Computed values

Calculations on a Zn atom (bonded to 4 O; 3.16 Å from the defect) at interstitial H (charge -1; as a hydroxyl; nearest metals Zn at 2.4 Å, Ga at 2.5 Å, Ga at 2.5 Å, In at 2.7 Å and Zn at 3.2 Å) in a-InGaZnO4 with LAK on r²SCAN geometries (remark: such values missed their lab check; a learned potential made the glass; metals trap two of the electrons, and in HSE06 such forms are almost never as stable as charge +1; includes a lasting rearrangement of the glass) yield a ⁶⁷Zn quadrupolar coupling constant C_Q of -33.2 MHz.